DFT results

Ti3Pd2PtIn3 in P-62m, hexagonal, +2.4% [0001] uniaxial strain by hybrid DFT (HSE06) (remark: doubtful) → average volume per atom 18 A^3/atom
Mn3Ge in Pm-3m, cubic, ++− spin pattern by DFT (r2SCAN) (remark: doubtful) → average volume per atom 13 A^3/atom
MgSn2O3 in C2/m, monoclinic by r2SCAN+D3(BJ) → average volume per atom 17 A^3/atom
Ga2Sc2Se3Te3 in P2/m by r2SCAN+D3(BJ) → average volume per atom 27 A^3/atom